| Crystal | Space group | Case | Method | Result | experiment |
|---|---|---|---|---|---|
| Ag₈PdGa₇O₁₆ | C2/m | - | DFT-HSE06 | volumetric mass density 7.28 g cm⁻³; decomposition energy ΔE_d (compound minus competing phases) 13 meV/atom | - |
| kirschsteinite (CaFeSiO₄) | - | - | r2SCAN+U | volumetric mass density 3.57 g cm⁻³; decomposition energy ΔE_d (compound minus competing phases) 4 meV/atom | density 3.56 g/cm³ (kirschsteinite, olivine type, synthetic, from X-ray cell) |
| Hf₃N₄ | Pnma | - | DFT-r2SCAN | volumetric mass density 12.19 g cm⁻³; cohesive energy of the solid 7.26 eV per atom | Hf3N4 (cubic (c-Hf3N4), I-43d): density 13.06 g/cm³ |
| NaCu₇In₈Te₁₆ | I4̄ | - | HSEsol | volumetric mass density 5.89 g cm⁻³; decomposition energy ΔE_d (compound minus competing phases) 17 meV/atom | - |
| MnNi2 | Immm | - | DFT-r2SCAN | volumetric mass density 8.38 g cm⁻³; decomposition energy ΔE_d (compound minus competing phases) 105 meV/atom; cohesive energy of the solid 4.31 eV per atom; DOS at E_F 0.90 per eV per atom | - |
| rhombohedral Bi₂Se₃ | - | - | r2SCAN+rVV10 | volumetric mass density 7.48 g cm⁻³; cohesive energy of the solid 3.08 eV per atom | density 7.67 g/cm³, cohesive energy 2.62 eV per atom (heats of formation) |
| Na₂PdS₂ | Cmc2₁ | - | r2SCAN+rVV10 | volumetric mass density 3.70 g cm⁻³; decomposition energy ΔE_d (compound minus competing phases) -21 meV/atom; cohesive energy of the solid 3.56 eV per atom | - |
| Y₅Tl₂Te₂ | Cmce | - | DFT-r2SCAN | volumetric mass density 7.14 g cm⁻³; decomposition energy ΔE_d (compound minus competing phases) 3 meV/atom; cohesive energy of the solid 4.23 eV per atom; DOS at E_F 0.41 per eV per atom | - |
| Hf₂ZrGe₂ | P4/mbm | - | DFT-r2SCAN | volumetric mass density 10.37 g cm⁻³; decomposition energy ΔE_d (compound minus competing phases) 4 meV/atom; cohesive energy of the solid 6.05 eV per atom; DOS at E_F 0.67 per eV per atom | - |
| ordered Hf₀.₂₅Ti₀.₇₅ | P6₃/mmc | - | DFT-r2SCAN | volumetric mass density 7.19 g cm⁻³; decomposition energy ΔE_d (compound minus competing phases) 44 meV/atom; cohesive energy of the solid 5.07 eV per atom; DOS at E_F 0.88 per eV per atom | - |
| GdMg₂Au | Cmcm | - | DFT-r2SCAN | volumetric mass density 7.25 g cm⁻³; decomposition energy ΔE_d (compound minus competing phases) 4 meV/atom; cohesive energy of the solid 3.24 eV per atom; DOS at E_F 0.58 per eV per atom | - |
| weberite-type La₃TaO₇ | Cmcm | - | r2SCAN+rVV10 | volumetric mass density 7.23 g cm⁻³; decomposition energy ΔE_d (compound minus competing phases) -51 meV/atom; cohesive energy of the solid 7.42 eV per atom | - |
| M'-type TbTaO₄ | - | NM calculation | r2SCAN+rVV10 | volumetric mass density 9.12 g cm⁻³ | - |
| hexagonal Pd₂Ge | P6̄2m | - | DFT-r2SCAN | volumetric mass density 10.50 g cm⁻³; decomposition energy ΔE_d (compound minus competing phases) -65 meV/atom; cohesive energy of the solid 4.55 eV per atom; DOS at E_F 0.21 per eV per atom | density 10.69 g/cm³ (Fe2P type, X-ray density) |
| MgGe₂O₅ | Cmcm | - | DFT-r2SCAN | volumetric mass density 4.90 g cm⁻³; cohesive energy of the solid 5.02 eV per atom | - |
| BaSeF | C2/m | - | DFT-r2SCAN | volumetric mass density 5.28 g cm⁻³; decomposition energy ΔE_d (compound minus competing phases) -5 meV/atom; cohesive energy of the solid 4.73 eV per atom | - |
| InWO₄ | Cmmm | - | DFT-r2SCAN | volumetric mass density 8.31 g cm⁻³; decomposition energy ΔE_d (compound minus competing phases) 53 meV/atom; cohesive energy of the solid 5.65 eV per atom | - |
| ScNbNi₂Sn₂ | I4̄2d | - | DFT-r2SCAN | volumetric mass density 7.49 g cm⁻³; decomposition energy ΔE_d (compound minus competing phases) -117 meV/atom; cohesive energy of the solid 4.97 eV per atom | - |
| Ti₅Ge₄ | P2₁/c | NM calculation | DFT-r2SCAN | volumetric mass density 6.11 g cm⁻³; cohesive energy of the solid 5.06 eV per atom; DOS at E_F 0.674 per eV per atom | - |
| TaP | I4₁md | - | DFT-r2SCAN | volumetric mass density 11.19 g cm⁻³; decomposition energy ΔE_d (compound minus competing phases) -189 meV/atom; cohesive energy of the solid 6.70 eV per atom; DOS at E_F 0.04 per eV per atom | density 10.9 g/cm³ (NbAs type) |
| SrCa7Ce8Re8H48 | F-43m | - | DFT-r2SCAN | volumetric mass density 6.26 g cm⁻³; decomposition energy ΔE_d (compound minus competing phases) -19 meV/atom; cohesive energy of the solid 3.67 eV per atom | - |
| Ta₂NbC₂ | R3̄m | - | DFT-PBEsol | volumetric mass density 12.64 g cm⁻³; decomposition energy ΔE_d (compound minus competing phases) 14 meV/atom; DOS at E_F 0.29 per eV per atom | - |
| W₂CoB₂ | Immm | - | DFT-r2SCAN | volumetric mass density 14.65 g cm⁻³; decomposition energy ΔE_d (compound minus competing phases) -17 meV/atom; cohesive energy of the solid 7.03 eV per atom; DOS at E_F 0.47 per eV per atom | - |
| Ca4ZnSe5 | R3m | - | r2SCAN+rVV10 | volumetric mass density 3.21 g cm⁻³; decomposition energy ΔE_d (compound minus competing phases) 345 meV/atom; cohesive energy of the solid 4.10 eV per atom | - |
| Sc₄Pd₂In₅ | P2/m | - | DFT-r2SCAN | volumetric mass density 6.84 g cm⁻³; decomposition energy ΔE_d (compound minus competing phases) 34 meV/atom; cohesive energy of the solid 3.96 eV per atom; DOS at E_F 0.58 per eV per atom | - |
| La₄Bi₂Te | I4̄2d | - | r2SCAN+rVV10 | volumetric mass density 7.88 g cm⁻³; decomposition energy ΔE_d (compound minus competing phases) 47 meV/atom; cohesive energy of the solid 4.77 eV per atom; DOS at E_F 0.99 per eV per atom | - |
| Ca₃Pd₂Zn₃ | Cmcm | - | DFT-r2SCAN | volumetric mass density 5.08 g cm⁻³; decomposition energy ΔE_d (compound minus competing phases) 21 meV/atom; cohesive energy of the solid 2.89 eV per atom; DOS at E_F 0.47 per eV per atom | - |
| Sr₁₆WSi₇O₃₂ | P1 | - | r2SCAN0 | volumetric mass density 4.82 g cm⁻³; decomposition energy ΔE_d (compound minus competing phases) 37 meV/atom | - |
| Ag₂SnSe₂S | Cmc2₁ | - | DFT-r2SCAN | volumetric mass density 5.46 g cm⁻³; decomposition energy ΔE_d (compound minus competing phases) 17 meV/atom; cohesive energy of the solid 3.13 eV per atom | - |
| Cs₂O₂ | Immm | - | DFT-r2SCAN | volumetric mass density 4.70 g cm⁻³; decomposition energy ΔE_d (compound minus competing phases) -62 meV/atom; cohesive energy of the solid 2.91 eV per atom | density 4.74 g/cm³ (powder, X-ray density) |
| 3C-SiC | - | - | DFT-r2SCAN | volumetric mass density 3.22 g cm⁻³; cohesive energy of the solid 6.44 eV per atom | density 3.2 g/cm³ (β, powder), cohesive energy 6.15 eV per atom (zincblende) |
| Ba₂ZnTeO₆ | C2/m | - | DFT-r2SCAN | volumetric mass density 6.63 g cm⁻³; decomposition energy ΔE_d (compound minus competing phases) -41 meV/atom; cohesive energy of the solid 4.69 eV per atom | - |